Simulation summary

Within r2SCAN+rVV10 with HSE06 band edges, the HfNBr/W0.5Mo0.5Se2 vdW heterojunction (remark: this method failed a lab check: barrier for holes) is found to have a hole barrier from the lower sheet into the upper of 1.57 eV.
Within r2SCAN+rVV10 with HSE06 band edges, the SnO/InSe vdW heterojunction (remark: this method failed a lab check: barrier for holes) is found to have a hole barrier from the lower sheet into the upper of -0.302 eV.
Within r2SCAN+rVV10 with HSE06 band edges, the MgCl2/PdSe2 vdW heterojunction (remark: this method failed a lab check: barrier for holes) is found to have a hole barrier from the lower sheet into the upper of 3.25 eV.
MgCl2 on MoSi2N4 was studied in r2SCAN+rVV10 with HSE06 band edges (remark: this method failed a lab check: barrier for holes), where its hole barrier from the lower sheet into the upper equals 3.26 eV.
the InOCl/WSe2 vdW heterojunction was studied in r2SCAN+rVV10 with HSE06 band edges (remark: this method failed a lab check: barrier for holes), where its hole barrier from the lower sheet into the upper equals 3.44 eV.
Within r2SCAN+rVV10 with HSE06 band edges, the ZrNBr/MoSe2 vdW heterojunction (remark: this method failed a lab check: barrier for holes) is found to have a hole barrier from the lower sheet into the upper of 1.40 eV.
Within r2SCAN+rVV10 with HSE06 band edges, the In2Se3-oct/BiI3 vdW heterojunction (remark: this method failed a lab check: barrier for holes) is found to have a hole barrier from the lower sheet into the upper of 0.0515 eV.
Within r2SCAN+rVV10 with HSE06 band edges, CaI2 on WTe2 (remark: this method failed a lab check: barrier for holes) is found to have a hole barrier from the lower sheet into the upper of 2.39 eV.
the BN/PtSe2 vdW heterojunction was studied in r2SCAN+rVV10 with HSE06 band edges (remark: this method failed a lab check: barrier for holes), where its hole barrier from the lower sheet into the upper equals 0.884 eV.
the ZrSe2/WSeS vdW heterojunction was studied in r2SCAN+rVV10 with HSE06 band edges (remark: this method failed a lab check: barrier for holes), where its hole barrier from the lower sheet into the upper equals 0.0681 eV.
Within r2SCAN+rVV10 with HSE06 band edges, the InOBr/MgAl2Se4 vdW heterojunction (remark: this method failed a lab check: barrier for holes) is found to have a hole barrier from the lower sheet into the upper of 2.62 eV.
Within r2SCAN+rVV10 with HSE06 band edges, the CF/GaSe vdW heterojunction (remark: this method failed a lab check: barrier for holes) is found to have a hole barrier from the lower sheet into the upper of 2.63 eV.
the PdSe2/WSeTe vdW heterojunction was studied in r2SCAN+rVV10 with HSE06 band edges (remark: this method failed a lab check: barrier for holes), where its hole barrier from the lower sheet into the upper equals 1.18 eV.
the SnS/GeSe vdW heterojunction was studied in r2SCAN+rVV10 with HSE06 band edges (remark: this method failed a lab check: barrier for holes), where its hole barrier from the lower sheet into the upper equals 0.116 eV.
Within r2SCAN+rVV10 with HSE06 band edges, WS2 on MoSSe (remark: this method failed a lab check: barrier for holes) is found to have a hole barrier from the lower sheet into the upper of 0.244 eV.
the HfSe2/PdSe2 vdW heterojunction was studied in r2SCAN+rVV10 with HSE06 band edges (remark: this method failed a lab check: barrier for holes), where its hole barrier from the lower sheet into the upper equals -0.110 eV.
ZrSSe on Mo0.5W0.5Se2 was studied in r2SCAN+rVV10 with HSE06 band edges (remark: this method failed a lab check: barrier for holes), where its hole barrier from the lower sheet into the upper equals 0.831 eV.
the CdPSe3/WSTe vdW heterojunction was studied in r2SCAN+rVV10 with HSE06 band edges (remark: this method failed a lab check: barrier for holes), where its hole barrier from the lower sheet into the upper equals 1.59 eV.
the MoSeS/WSSe vdW heterojunction was studied in r2SCAN+rVV10 with HSE06 band edges (remark: this method failed a lab check: barrier for holes), where its hole barrier from the lower sheet into the upper equals 1.04 eV.
the MoSe2/WSeS vdW heterojunction was studied in r2SCAN+rVV10 with HSE06 band edges (remark: this method failed a lab check: barrier for holes), where its hole barrier from the lower sheet into the upper equals -0.262 eV.
the W0.75Mo0.25S2/HfSeS vdW heterojunction was studied in r2SCAN+rVV10 with HSE06 band edges (remark: this method failed a lab check: barrier for holes), where its hole barrier from the lower sheet into the upper equals -0.156 eV.
the PtSSe/PtTe2 vdW heterojunction was studied in r2SCAN+rVV10 with HSE06 band edges (remark: this method failed a lab check: barrier for holes), where its hole barrier from the lower sheet into the upper equals 1.40 eV.
the LaOBr/WS2 vdW heterojunction was studied in r2SCAN+rVV10 with HSE06 band edges (remark: this method failed a lab check: barrier for holes), where its hole barrier from the lower sheet into the upper equals 2.07 eV.
Within r2SCAN+rVV10 with HSE06 band edges, the YOI/MgPSe3 vdW heterojunction (remark: this method failed a lab check: barrier for holes) is found to have a hole barrier from the lower sheet into the upper of 0.258 eV.